Calculations on BaTiO₃(010) (Amm2) on top of SrF₂(110) (Fm-3m) with r2SCAN+rVV10 yield a work of separation of 0.879 J/m², a shortest distance across of 2.40 Å and an interface dipole of 1.32 eV.